Simulation summary

AuIn<sub>2</sub>SnBi (P3m1), +1.5% biaxial strain in the (0001) plane; DFT (PBEsol); mean density of states in a window of roughly ±0.2 eV centred on E<sub>F</sub> 0.460 states/eV per atom; strain-induced change in total energy 2.287 meV/atom; average of the two in-plane principal stresses (tension taken as positive) 0.881 GPa
BaMg<sub>2</sub>As<sub>2</sub>O<sub>8</sub> (R-3); SevenNet-0 (machine-learned potential); cell volume per atom 13.8 Å³/atom
CsTaCl3 (P63/mmc); DFT-LDA (remark: doubtful: a missing or small moment may come from starting with too little spin, or none); mean density of states in a window of roughly ±0.2 eV centred on E<sub>F</sub> 0.349 states/eV per atom
Fe5PtNi6 (Immm); TM (remark: doubtful: it includes the strain energy of another functional's geometry); E<sub>f</sub> -0.09 eV/atom